First-principles data

Ir(110) on an Ag3Sn(100) substrate
functional: r²SCAN+rVV10
ideal work of separation (W_sep): 3.37 J/m2
closest atomic contact across the interface: 2.63 Å
contact potential difference V_CPD: 0.629 eV

K(100) on an InBi(001) substrate
functional: r²SCAN+rVV10
ideal work of separation (W_sep): 1.02 J/m2
closest atomic contact across the interface: 3.46 Å
contact potential difference V_CPD: -2.25 eV

cubic ZnS(110) on a Sb2Te2Se(0001) substrate
functional: r²SCAN+rVV10
ideal work of separation (W_sep): 0.264 J/m2
closest atomic contact across the interface: 3.49 Å
interface dipole potential: 0.243 eV

ZnSe(100) on a BaZnF4(010) substrate
functional: r²SCAN+rVV10
ideal work of separation (W_sep): 0.436 J/m2
closest atomic contact across the interface: 2.06 Å
interface dipole potential: 0.972 eV

MgO(100) on a hexagonal CuAlO2(10-10) substrate
functional: r²SCAN+rVV10
ideal work of separation (W_sep): 0.745 J/m2
closest atomic contact across the interface: 2.19 Å
interface dipole potential: -0.198 eV

KBr(100) on a Ca2SnO4(010) substrate, lattice match 3
functional: r²SCAN+rVV10
ideal work of separation (W_sep): 0.711 J/m2
closest atomic contact across the interface: 2.53 Å
interface dipole potential: 0.162 eV

BaF2(111) on a Cs2TeCl6(111) substrate
functional: r²SCAN+rVV10
ideal work of separation (W_sep): 0.286 J/m2
closest atomic contact across the interface: 2.80 Å
interface dipole potential: 0.256 eV

La2Zr2O7(110) on a ZnSe(110) substrate
functional: r²SCAN+rVV10
ideal work of separation (W_sep): 0.699 J/m2
closest atomic contact across the interface: 1.95 Å
interface dipole potential: -1.50 eV

InF3(01-12) on an AlF3(10-11) substrate
functional: r²SCAN+rVV10
ideal work of separation (W_sep): 1.14 J/m2
closest atomic contact across the interface: 1.73 Å
interface dipole potential: -2.53 eV

WC(10-10) on an AlB2-type YSi2(10-10) substrate, lattice match 3
functional: r²SCAN+rVV10
ideal work of separation (W_sep): 3.56 J/m2
closest atomic contact across the interface: 1.91 Å
contact potential difference V_CPD: 0.991 eV

KH(100) on a tetragonal PbTiO3(100) substrate
functional: r²SCAN+rVV10
ideal work of separation (W_sep): 1.77 J/m2
closest atomic contact across the interface: 1.95 Å
interface dipole potential: -2.06 eV

NaI(110) on a Cu3PSe4(010) substrate, lattice match 2
functional: r²SCAN+rVV10
ideal work of separation (W_sep): 0.388 J/m2
closest atomic contact across the interface: 2.71 Å
interface dipole potential: -0.643 eV

RbCl(100) on a Na2HgO2(001) substrate, lattice match 4
functional: r²SCAN+rVV10
ideal work of separation (W_sep): 0.265 J/m2
closest atomic contact across the interface: 2.73 Å
interface dipole potential: 0.262 eV

LiCoO2(10-14) on an InP(110) substrate
functional: r²SCAN+rVV10
ideal work of separation (W_sep): 1.01 J/m2
closest atomic contact across the interface: 2.22 Å
interface dipole potential: -0.152 eV

Fm-3m SrF2(110) on Ia-3 La2O3(110)
functional: r²SCAN+rVV10
ideal work of separation (W_sep): 1.58 J/m2
closest atomic contact across the interface: 2.42 Å
interface dipole potential: 0.133 eV

Au(111) on a NbP(101) substrate, lattice match 3
functional: r²SCAN+rVV10
ideal work of separation (W_sep): 2.51 J/m2
closest atomic contact across the interface: 2.40 Å
contact potential difference V_CPD: 0.790 eV